Calculated properties

crystal, symmetry, system, theory, remark, result, measured
4H-carborundum (10-10), -, "8.0 Å film, hydrogen-capped", HSEsol, -, electron affinity (EA) 1.94 eV, -
C1 Ge1 Si2 (11-20), R3m, 3.4 Å film, r2SCAN meta-GGA, -, electron affinity (EA) 4.25 eV, -
Cu2 Ti1 (001), Cmcm, 4.4 Å film, r2SCAN meta-GGA, -, specific surface energy 1.73 J/m², -
Ga1 In1 N2, P3m1, "neutral missing nitrogen atom (v(N)) (next to 1 Ga and 3 In), 36-atom cell, from the pure elements", GGA-PBEsol, -, E_f 1.52 eV, -
Ge1 O4 Si1 (001), P21, 7.0 Å film, GGA-PBEsol, -, ionisation energy 8.06 eV, -
Ge1 Si1 W1, I4mm, "molybdenum substituting for tungsten (Mo(W)), 1 in 9", GGA-PBEsol, -, substitutional energy -0.58 eV, -
corundum-type dititanium trioxide (10-11), -, 8.3 Å film, GGA-PBEsol, -, work function Φ 3.54 eV, "Ti2O3 (R-3c): work function = 3.9 eV (single crystal, (10-12) face, UHV cleaved)"
C1 Ge3, P2/m, "phosphorus substituting for carbon (P(C)), 25% P", GGA-PBE, -, DOS within ~0.4 eV of EF 0.224 states/eV per atom, -
Al8 As10 Ga1 In1, P1, "neutral missing aluminum atom (v(Al)) (site 3 of 8), 40-atom cell, from the pure elements", SevenNet-0 (machine-learned potential), -, E_f 2.38 eV, -
Mo1 W1, Cmme, "neutral nitrogen in an interstitial position (N(i)), under -1.6% of biaxial strain in the (001) plane ({110} on the underlying cubic axes), 36-atom cell", r2SCAN meta-GGA, -, DOS within ~0.4 eV of EF 0.510 states/eV per atom, -
marcasite iron ditelluride (001), -, 11.5 Å film, RPBE, doubtful, DOS within ~0.2 eV of EF 0.589 states/eV per atom, -
Ni3S2, R32, "(10-11) surface, 4.1 Å film", r²SCAN+rVV10, -, work function Φ 4.75 eV, -
SnPt3SSe7, Pm, "neutral Pt vacancy (next to 2 S and 4 Se), 24-atom cell", GGA-PBEsol, -, DOS within ~0.4 eV of EF 0.335 states/eV per atom, -
B1 Fe1 Ni1 (010), Ima2, 10.0 Å film, GGA-PBEsol, -, DOS within ~0.2 eV of EF 0.787 states/eV per atom; near-EF spin polarization -43.55 %; maximum local spin moment 2.406 Bohr magnetons, -
bcc strontium, -, "substitutional cesium atom (Cs(Sr)), 3.12% Cs", GGA-PBEsol, -, a-axis length 4.693 Å; mean distance between the dopant and its 8 nearest neighbours 4.129 Å; relative change in mean atomic volume 1.066 %, -
Ge1 S2 Sn1 (010), Cm, 3.9 Å film, HSE06@PBE, -, calculated Eg (direct) 1.965 eV, -
GaAlSb2, R3m, "(11-20) surface, 8.6 Å film", GGA-PBE, -, calculated Eg (direct) 1.040 eV, -
galena (lead monosulfide), -, "(110) facet, 16.7 Å film", PET-MAD-S 1.6 (machine-learned potential), -, specific surface energy 0.34 J/m², -
Zn4Se3S, P-43m, -, PBE+D3(BJ)+SOC, -, calculated energy band gap 1.53 eV, -
tetragonal germanium(IV) oxide (101), -, 9.7 Å film, r2SCAN meta-GGA, -, electron affinity (EA) 5.43 eV, -
BaMg2Tl, Fm-3m, -, GGA-PBEsol, -, K0 27 GPa, -
Ga2 P1 Sb1 (100), Pmn21, 4.1 Å film, GGA-PBE, -, ionisation energy 5.34 eV, -
Au3 Bi3 In2 Sn1, P3m1, -, DFT-LDA, -, DOS within ~0.4 eV of EF 0.394 states/eV per atom, -
I1 P1 Pt1, P3m1, -, PW91, -, DOS within ~0.2 eV of EF 0.421 states/eV per atom; average Fermi velocity 5.602 10⁵ m/s, -